DFT results

tetragonal Ga$_{3}$As$_{2}$Sb (I$\bar{4}$m2, #119) | HSE03 | calculated energy gap: 0.73 eV
PtCu5 (Cmmm), +2% uniaxial strain along [001], other dimensions held | r2SCAN meta-GGA | calculated energy gap: 0.00 eV
SnGe3Si8 (P3m1), +2.4% biaxial strain in the (0001) plane | DFT (PBEsol) | calculated energy gap: 0.00 eV
tetragonal FeO (I$\bar{4}$m2, #119), at 1.5 gigapascals | MS2 | calculated energy gap: 0.00 eV